Simulation summary

A neutral V(Al) center (site 4 of 5) in Al5PAs2Sb2 [R3m] (70-site supercell) was studied in DFT-LDA (remark: doubtful), where its net spin magnetic moment per cell equals 1 μB.
A Zn(V) center in zircon-type VLuO4 [I41/amd] (sublattice concentration 1/6) was studied in GGA-PBEsol, where its net spin magnetic moment per cell equals 3 μB and its maximum site-projected spin moment equals 0.509 μB.
Cr substituting for Mn in BaMnF4 [Cmc21] (1 in 4) was studied in HSE (remark: not the ground state), where its net spin magnetic moment per cell equals 19 μB and its maximum site-projected spin moment equals 4.434 μB.
A neutral P vacancy (next to 3 Al and 1 Ga) in GaAl7P8 [P-42m] (64-atom cell) was studied in DFT-LDA (remark: doubtful: the moment doesn't fit the electron count, so bands are partly filled on this k-mesh), where its net spin magnetic moment per cell equals 0.748 μB and its maximum site-projected spin moment equals 0.135 μB.
Within r²SCAN+rVV10, Al substituting for B in Fe5B2Si [I4/mcm] (1 in 8) (remark: doubtful) is found to have a net spin magnetic moment per cell of 44.95 μB.
A neutral Cr(i) center in CrLi2Cl4 [C2/c] (28-site supercell) was studied in GGA-PBEsol (remark: not the ground state), where its net spin magnetic moment per cell equals 22 μB and its maximum site-projected spin moment equals 3.867 μB.
A Sb(Be) center in orthorhombic BeSiN2 (sublattice concentration 1/8) was studied in optB86b-vdW (remark: doubtful: the moment doesn't fit the electron count, so bands are partly filled on this k-mesh), where its net spin magnetic moment per cell equals 0.784 μB and its maximum site-projected spin moment equals 0.168 μB.
A neutral V(Mg) center in Cd3MgS2Se2 [R3m] (32-site supercell) was studied in GGA-PBEsol (remark: doubtful: the moment doesn't fit the electron count, so bands are partly filled on this k-mesh), where its net spin magnetic moment per cell equals 1.236 μB and its maximum site-projected spin moment equals 0.212 μB.
A neutral Sc(i) center in Sn2Pt2NbSc [Pmn21] (24-site supercell) was studied in DFT-LDA (remark: doubtful: the moment doesn't fit the electron count, so bands are partly filled on this k-mesh), where its net spin magnetic moment per cell equals 1.57 μB and its maximum site-projected spin moment equals 0.705 μB.
A Fe(Zn) center (site 1 of 2) in Zn3Cd2Se5 [Cm] (sublattice concentration 1/9) was studied in r²SCAN, where its net spin magnetic moment per cell equals 4.001 μB and its maximum site-projected spin moment equals 3.445 μB.
Within r²SCAN, As substituting for S in Rb2NiS2 [Immm] (12.5% As) is found to have a net spin magnetic moment per cell of 1 μB and a maximum site-projected spin moment of 0.333 μB.
A Cl(O) center (site 2 of 5) in K2MgH4Cr2O10 [P-1] (sublattice concentration 1/20) was studied in PBEsol+U, where its net spin magnetic moment per cell equals 1 μB and its maximum site-projected spin moment equals 0.973 μB.
Within WC, a Ta(Ti) center (site 1 of 2) in Ti3GeO8 [P-4m2] (sublattice concentration 1/12) (remark: doubtful: the k-mesh, or the interpolation on it, may be too coarse) is found to have a net spin magnetic moment per cell of 0.370 μB and a maximum site-projected spin moment of 0.050 μB.
Within r²SCAN, a Mn(Ni) center (next to 12 Ni) in SnNi7 [Fm-3m] (sublattice concentration 1/28) (remark: doubtful) is found to have a net spin magnetic moment per cell of 17.48 μB.
Within AK13, a neutral N interstitial in Ga6AlN7 [Cm] (28-atom cell) is found to have a net spin magnetic moment per cell of 1 μB and a maximum site-projected spin moment of 0.489 μB.
Within HSE, Au substituting for Mn in MnHg3Se4 [P-43m] (1 in 4) is found to have a net spin magnetic moment per cell of 14 μB and a maximum site-projected spin moment of 4.453 μB.
Re substituting for Hf in HfGeO4 [I41/a] (1 in 10) was studied in vdW-DF, where its net spin magnetic moment per cell equals 1 μB and its maximum site-projected spin moment equals 0.732 μB.
Within DFT-LDA, a neutral H interstitial in CsAgZrF6 [P312] (27-atom cell) is found to have a net spin magnetic moment per cell of 1 μB and a maximum site-projected spin moment of 0.241 μB.
Mn substituting for Sn in ilmenite-type ZnSnO3 [R-3] (1 in 8) was studied in vdW-DF-C09, where its net spin magnetic moment per cell equals 3 μB and its maximum site-projected spin moment equals 2.689 μB.
Within GGA-PBEsol, a N(O) center (site 1 of 6) in HfZr3O8 [Pmm2] (dopant: N, 6.25%) is found to have a net spin magnetic moment per cell of 0.999 μB and a maximum site-projected spin moment of 0.499 μB.
An As(Se) center (next to 2 Cd and 4 Mg) in Cd4Mg2S3Se3 [P2/m] (sublattice concentration 1/6) was studied in GGA-PBEsol (remark: doubtful), where its net spin magnetic moment per cell equals 0.255 μB and its maximum site-projected spin moment equals 0.064 μB.
Within N12, a Fe(Cr) center in HfCrCN [Cm] (sublattice concentration 1/8) (remark: doubtful: the moment doesn't fit the electron count, so bands are partly filled on this k-mesh) is found to have a net spin magnetic moment per cell of 2.587 μB and a maximum site-projected spin moment of 2.105 μB.
A Pb(Sn) center in SnMnAg2S4 [I-4] (sublattice concentration 1/4) was studied in GGA-PBEsol, where its net spin magnetic moment per cell equals 0.000 μB and its maximum site-projected spin moment equals 3.878 μB.
Within B3PW91, P substituting for O (site 2 of 4) in CaAl2O4 [P21/m] (12.5% P) (remark: doubtful) is found to have a net spin magnetic moment per cell of 0.333 μB and a maximum site-projected spin moment of 0.115 μB.